When TcNi2B2 [Imm2] is calculated with DFT-r2SCAN, the bulk modulus B is 288 GPa.

We ran DFT-r2SCAN on Nb2SiC [P63/mmc] and found that its bulk modulus B is 217 GPa.

When ordered ZnSe0.5S0.5 [No. 33] is calculated with r²SCAN+rVV10, the bulk modulus B is 74 GPa.

When MnNb15O11 [No. 123] is calculated with DFT-r2SCAN, the bulk modulus B is 215 GPa.

We ran DFT-r2SCAN on Fe2S4Zn [No. 31] and found that its bulk modulus B is 36 GPa.

We ran DFT-r2SCAN on Zr2AgB3 [P-3m1] and found that its bulk modulus B is 167 GPa.

We ran DFT-r2SCAN on CGaLu3 [No. 221] and found that its bulk modulus B is 95 GPa.

When CuV8O20 [Pmm2] is calculated with DFT-r2SCAN, the bulk modulus B is 56 GPa.

We ran DFT-r2SCAN on CrRu4V3 [No. 229] and found that its bulk modulus B is 249 GPa.

When Al2MnRh [No. 123] is calculated with DFT-r2SCAN, the bulk modulus B is 131 GPa.

When Fe3NaO9Pt2 [No. 167] is calculated with r²SCAN+U, the bulk modulus B is 191 GPa.

When LiMnS3Ta [No. 156] is calculated with DFT-r2SCAN, the bulk modulus B is 78 GPa.

We ran r²SCAN+rVV10 on GaGeSb [No. 164] and found that its bulk modulus B is 58 GPa.

We ran DFT-r2SCAN on Mn4Ni7Zn [P4/mmm] and found that its bulk modulus B is 166 GPa.

We ran DFT-r2SCAN on lithium phosphate (Li3PO4) [No. 218] and found that its bulk modulus B is 76 GPa.

When CaNb2O4 [Pbcm] is calculated with DFT-r2SCAN, the bulk modulus B is 160 GPa.